Calculated properties

Formula, Space group, System, Theory, Remark, Result, expt.
monoclinic SnS (tin(II) sulfide), P2_1/m, cell parameters taken from SnSe, HSE06, -, calculated smallest direct gap 1.653 eV; directional harmonic mean hole mass ⟨1/mh*⟩⁻¹ 0.315 mₑ, "unstrained SnS (orthorhombic, Pnma): smallest direct gap 1.3 eV (approximate), hole mass 0.95 m_e (density-of-states)"
monoclinic CdHgMg4Se8Zn2, Pm, -, PBEsol, -, calculated smallest direct gap 0.846 eV, -
triclinic C4H4Br2, P-1, cell parameters taken from C4H4I2, r2SCAN+D3(BJ), -, calculated smallest direct gap 3.259 eV, -
tetragonal Cd2Hg2MgTe5, I-4m2, uniaxial [001] strain of +2%, r2SCANh, -, calculated smallest direct gap 1.024 eV, -
rhombohedral Br2Cl2CsY, R3m, -, GW (G0W0 from PBE), -, calculated smallest direct gap 6.477 eV, -
trigonal BrHILa, P-3m1, cell parameters taken from YHBrI, evGW0@r2SCAN, -, calculated smallest direct gap 5.648 eV, -
Rb2TeO4, I4/mmm, -, HSE12, -, calculated smallest direct gap 3.954 eV; directional harmonic mean hole mass ⟨1/mh*⟩⁻¹ 2.571 mₑ, -
triclinic C6H4F4Br2P2, P-1, 3 GPa, HSE06+D3, -, calculated smallest direct gap 3.742 eV, -
trigonal PtS8Ti3, P-3m1, cell parameters taken from Hf3PtS8, LDA, -, calculated smallest direct gap 0.299 eV, -
monoclinic SbSe2, C2/m, biaxially strained by +2% in the (001) plane, HSE06+D3, -, calculated smallest direct gap 1.529 eV; E_strained − E_unstrained 3.040 meV/atom; mean in-plane stress (negative in compression) 0.791 GPa, -
rhombohedral Cl6SnZn, R-3, -, HSE06, -, calculated smallest direct gap 3.190 eV, -
monoclinic Au2Cl8CsK, C2, -, HSE06, -, calculated smallest direct gap 3.399 eV, -
Al6Te2Se3S, P3m1, -, B1WC, -, calculated smallest direct gap 2.199 eV, -
Ag2Ta2Se5S, Cm, -, HSE06, doubtful, calculated smallest direct gap 0.630 eV, -
SbICl6, P-421m, -, PBEsol+D3(BJ), -, calculated smallest direct gap 0.627 eV, -
scandium orthoaluminate perovskite, Pnma, -, HSE06, -, calculated smallest direct gap 6.731 eV; median energy of optical transitions 10.64 eV, -
monoclinic C7H5P, Pc, cell parameters taken from C7H5As, HSE06+D3, -, calculated smallest direct gap 4.175 eV; G_VRH 2.47 GPa; polycrystalline Young's modulus (Hill) 6.33 GPa; Poisson's ratio (Hill) 0.281, -
LiCd2GaSe4, I-42m, -, PBE0, -, calculated smallest direct gap 2.930 eV, -
Hf2MoWO10, Pm, +0.5% biaxial strain in the (001) plane, HSE06@PBE, -, calculated smallest direct gap 2.819 eV, -
La3AsOS2, C2/m, -, HSE06, -, calculated smallest direct gap 0.902 eV, -
orthorhombic AgC6F5 ((pentafluorophenyl)silver(I)), Cmcm, +1.12% shear deformation between [001] and [100], GW (G0W0 from r2SCAN), -, calculated smallest direct gap 5.486 eV, -
cubic P4Se8Si, F-43m, -, optB86b-vdW, -, calculated smallest direct gap 1.042 eV, -
Na2H4InO4F, P4/nmm, -, GW (G0W0 from r2SCAN), -, calculated smallest direct gap 6.308 eV, -
triclinic ClTe, P-1, -, HSE06@PBE, -, calculated smallest direct gap 1.591 eV, -